First-principles data

compound; space group; functional; remark; magnetization M [μ_B/atom]
WRhYO6; P21/c; r2SCAN+rVV10; -; 0.0
Li4SbN3; Ibca; r2SCAN; -; 0.0
Mo2N3; Cmc21; r2SCAN; -; 0.0
NiPd6Tl; P4/mmm; r2SCAN; the magnetic order is undecided; 0.3
SrMnN2; P21/c; r2SCAN; -; 0.0
VSeF2; I4/mmm; r2SCAN+U+rVV10; -; 0.0
Co3YSi; Imma; r2SCAN; the magnetic order is undecided; 1.0
Sn3MoAs6; P-1; r2SCAN+rVV10; -; 0.0
Rh3MnSb4; P63/mmc; r2SCAN+rVV10; -; 0.0
Zr2GaScNaN5; P3m1; r2SCAN; -; 0.0
rutile iron dioxide; -; r2SCAN; -; 0.7
Ti5Cu8Ga3; Pm-3m; PBEsol; -; 0.1
PtY2Se5; Pbam; r2SCAN+rVV10; -; 0.0
CuMgNi2O4; I4/mmm; r2SCAN+U; the magnetic order is undecided; 0.0
Ga3Pt2Si; Pn-3m; r2SCAN; -; 0.0
PtCo3; Pm-3m; r2SCAN; -; 1.6
AlGa3O6; P-1; r2SCAN; -; 0.0
NiZnGeO4; P4122; r2SCAN+U; -; 0.0
In2GdO4; P31m; r2SCAN; the magnetic order is undecided; 0.3
La2ZnNiS6; P1; r2SCAN+rVV10; -; 0.0
NiGdO2; C2/m; r2SCAN+U; -; 0.0
Cr2ThSi2; I4/mmm; r2SCAN; -; 0.0
ZrSe2; Pmmn; r2SCAN+rVV10; -; 0.0
LaCo2As3; Pbcm; r2SCAN+rVV10; -; 0.0